Computed values

| Crystal | Symmetry | Case | Method | Remark | Energy of formation [eV] |
|---|---|---|---|---|---|
| In7AlAs8 | Pmm2 | neutral In vacancy (site 4 of 5), 32-atom cell, from the pure elements | hybrid DFT (HSE06) | - | 4.31 |
| tetragonal Mo1 Nb14 Rh1 | P4/mmm | neutral v_Nb (site 2 of 5), relative to the pure elements, supercell of 32 atoms | DFT (PBEsol) | - | 2.61 |
| trigonal Ag1 Au4 Pd3 Sn8 | P3̄m1 | neutral Ag_Au (next to 1 Ag, 1 Pd and 6 Sn), relative to the pure elements, supercell of 48 atoms | SevenNet-0 (machine-learned potential) | - | 0.40 |
| triclinic Pt1 S4 Se4 Sn3 | P1 | neutral v_Se (site 1 of 4), relative to the pure elements, supercell of 24 atoms | r²SCAN+D3(BJ) | - | 1.68 |
| tetragonal Ag5 Al3 | P4̄m2 | neutral v_Ag (site 3 of 4), silver-rich, 32 atoms/cell | DFT (r2SCAN) | - | 0.68 |
| ZrSSe | P2/m | neutral Zr vacancy (next to 2 S and 4 Se), 24-atom cell, from the pure elements | DFT (PBEsol) | doubtful: it includes the strain energy of another functional's geometry | 6.74 |
| cubic Ba1 Bi1 Hg1 Rb1 | F4̄3m | neutral Hg_Ba, relative to the pure elements, supercell of 32 atoms | DFT (PBEsol) | - | 2.33 |
| monoclinic Au2 Ca3 Sr4 | C2/m | neutral Nᵢ, relative to the pure elements, supercell of 27 atoms | DFT (PBEsol) | - | -1.62 |
| monoclinic Al1 In1 P1 Sb1 | Cm | neutral v_P (site 2 of 4), relative to the pure elements, supercell of 32 atoms | SCAN | doubtful: it includes the strain energy of another functional's geometry | 3.52 |
| Ta2W4CN5 | P3m1 | neutral N vacancy (site 5 of 5), 48-atom cell, from the pure elements | DFT (PBEsol) | - | 3.60 |
| rhombohedral Sn2 Te3 | R3̄m | neutral Hᵢ, tin-rich, 35 atoms/cell | DFT-LDA | doubtful: it includes the strain energy of another functional's geometry | 0.34 |
| rhombohedral Au1 Cu2 Ni1 Zn4 | R3̄m | neutral v_Au, relative to the pure elements, supercell of 32 atoms | r²SCAN+rVV10 | - | 0.75 |
| rhombohedral Al4 Mn1 Ni2 | R3̄m | neutral v_Ni, relative to the pure elements, supercell of 28 atoms | DFT-LDA | doubtful: it includes the strain energy of another functional's geometry | 2.26 |
| In3Au3PdSn2 | P3m1 | neutral In vacancy (6-fold site), 36-atom cell, from the pure elements | r²SCAN+SOC | doubtful: it includes the strain energy of another functional's geometry | 1.40 |
| Zr2Ni3Sn2 | R3m | neutral Sn vacancy (7-fold site), 28-atom cell, from the pure elements | hybrid DFT (HSE06) | doubtful: it includes the strain energy of another functional's geometry | 3.21 |
| Sr2HfAlO6 | Fm-3m | neutral Hf vacancy, 40-atom cell, from the pure elements | r²SCAN+D3(BJ)+SOC | - | 18.58 |